DFT results

the aqueous conversion of [Co(C2H4NO2)2(H2O)2] (octahedral, quartet, ligand bound by 2 amine N and 2 carboxyl O) to [Co(C2H4NO2)2(H2O)] (trigonal bipyramidal, quartet, ligand bound by 2 amine N and 2 carboxyl O), balanced by liquid water; ligand, in any protonation state: glycinate; LC-ωPBE-D3(BJ)/SMD//B3LYP-D4 with no outer waters (remark: not checked against measurements); standard Gibbs free energy change at 25 °C 0.6 kJ mol⁻¹
the aqueous conversion of [Zr(HPO4)(OH)2(H2O)3] (pentagonal bipyramidal, singlet, ligand bound by 2 phosphoryl O, protonated at phosphoryl O) to [Zr(H2PO4)(OH)3(H2O)2] (octahedral, singlet, ligand bound by 1 phosphoryl O, protonated at phosphoryl O ×2), balanced by liquid water; ligand, in any protonation state: phosphate; LC-ωPBE-D3(BJ)/SMD//B3LYP-D4 with no outer waters (remark: not checked against measurements); standard Gibbs free energy change at 25 °C -2.2 kJ mol⁻¹
aqueous conversion of [Zn(C2H3O2)(OH)(H2O)3] (trigonal bipyramidal, singlet, ligand bound by 1 carboxyl O) to [Zn(C2H3O2)(OH)(H2O)2] (tetrahedral, singlet, ligand bound by 1 carboxyl O), balanced by liquid water; ligand, in any protonation state: acetate; r²SCAN-D4/SMD//B3LYP-D4 with no outer waters (remark: not checked against measurements); standard Gibbs free energy change at 25 °C -4.5 kJ mol⁻¹
the aqueous conversion of [CoF2(H2O)4]⁺ (octahedral, singlet) to [CoF2(H2O)4]⁺ (octahedral, quintet); ωB97M-V/SMD//B3LYP-D4 with 12 explicit outer waters and a learned potential's vibrations (remark: not checked against measurements; unsure by about 10 kJ/mol); standard Gibbs free energy change at 25 °C 22.0 kJ mol⁻¹